Crystal; Space group; Case; Functional; Remark; Result
Fe2 Ir1 Zr3; P4/mmm; copper-for-iridium substitution, site fraction 1/4; DFT-HSE06; doubtful: the cell isn't fully relaxed; "density of states within about 0.4 eV of the Fermi level 0.530 states/eV per atom; spin polarisation near the Fermi level -6.98 %; net spin moment of the cell 11.03 μB; largest spin moment on one atom 2.812 μB"
kesterite Cu2ZnSnSe4; -; chlorine-for-selenium substitution, site fraction 1/20; r2SCAN+D3(BJ); doubtful; substitution energy 0.09 eV
Ga1 S1; R-3m; nickel-for-gallium substitution, site fraction 1/14; TM; -; "net spin moment of the cell 1 μB; largest spin moment on one atom 0.712 μB"
Cl2 Co2 O3 Te1; P2_1/m; freestanding sheet, 2-layer slab; DFT-HSE06; -; largest spin moment on one atom 2.662 μB